Simulation summary

CH7Ga3O [P-1], -3.6% (010) biaxial strain
functional: rVV10
remark: doubtful
CBM effective mass: 3.02 m_e

ScGe3O6H3 [R3m]
functional: BLYP
CBM effective mass: 0.91 m_e

C14H14N4O6 [P-1], external pressure of 2 GPa
functional: r2SCAN+D3(BJ)
CBM effective mass: 3.39 m_e

BeMg3S2Se2 [R3m], -2.25% biaxial strain in the (10-10) plane
functional: rSCAN
remark: doubtful
CBM effective mass: 0.27 m_e

fluorite CaF2, uniaxial [111] strain of -1%
functional: GGA-PBEsol
CBM effective mass: 0.55 m_e

YSc2AlN4 [Cm]
functional: SOGGA11
CBM effective mass: 0.29 m_e

3R-AgAlO2, uniaxial [11-20] strain of -1.5%
functional: r²SCAN
CBM effective mass: 0.52 m_e

CsK2Ag3C6 [C2/m]
functional: mBJ
CBM effective mass: 0.59 m_e